Simulation summary

Al(C2H5)Cl adsorbed on Al-terminated D023-ZrAl3(110); rev-vdW-DF2; shortest bond from adsorbate Al to surface Zr: 2.80 Å; shortest bond from adsorbate Al to surface Al: 2.86 Å; shortest bond from adsorbate Cl to surface Al: 2.38 Å; Al-C bond length within the adsorbate: 1.98 Å; longest C-H bond length within the adsorbate: 1.11 Å; C-C bond length within the adsorbate: 1.54 Å